Q: What does HSEsol give for ZnSeS in P213?
A: The calculated direct gap E$_{g}$^dir is 2.24 eV and the ρ$_{calc}$ is 5.25 g cm⁻³.

Q: What does PBE give for orthorhombic Ta$_{4}$B$_{3}$C in Cmcm, no. 63?
A: The atomic volume is 11.4 Å³/atom.

Task: estimate the r2SCAN result for Tl2Cd2Te3 in P41212.
Answer: formation enthalpy -0.42 eV/atom

Task: estimate the r2SCAN result for MnPd2O3 in Ama2.
Answer: largest atomic magnetic moment 3.83 μ_B, magnetisation μ$_{0M}$ 0.00 T and lowest energy among non-FM spin configurations, referenced to FM -46 meV per magnetic atom

Q: What does r2SCAN give for tetragonal Mg$_{2}$SrP$_{2}$ in I4/mmm, no. 139?
A: The calculated band gap is 1.04 eV.

Task: estimate the r2SCAN result for rhombohedral IrNaF$_{6}$ in R$\bar{3}$, no. 148 (remark: the magnetic order is undecided).
Answer: magnetic moment 0.25 μB per atom

Q: What does HSE06 give for CsPS3 in Immm?
A: The calculated band gap is 2.98 eV.

Q: What does r2SCAN+rVV10 give for tetragonal PbFeAs in P4/nmm, no. 129?
A: The largest atomic magnetic moment is 2.93 μ_B, the magnetisation μ$_{0M}$ is 0.54 T, the magnitude of the spin polarization at the Fermi level is 35 % and the lowest energy among non-FM spin configurations, referenced to FM is 4.4 meV per magnetic atom.